Computed values

r2SCAN+rVV10 predicts that Cs3NbSe4 (Pnma) has a distance to the convex hull of 0.0 meV/atom, a cohesive energy of 3.89 eV/atom and a ρ of 4.32 g/cc. r2SCAN+U predicts that Ca2CoSbO6 (P21/m) has a number of 3d electrons per cobalt atom in filled states of 6.8, an occupied Co 3d band center relative to the valence band maximum of -4.60 eV, a number of 5s electrons per antimony atom in filled states of 0.6, an occupied Sb 5s band center relative to the valence band maximum of -8.13 eV, a number of 5p electrons per antimony atom in filled states of 1.1 and an occupied Sb 5p band center relative to the valence band maximum of -4.80 eV. r2SCAN predicts that RbNaSnF6 (Pbcn) has a m_h* (∥ c) of 21 mₑ and a hole eff. mass (a direction) of 41 mₑ. HSE06 predicts that Sr2Ti2O5 (C2/m) has a calculated band gap of 0.17 eV.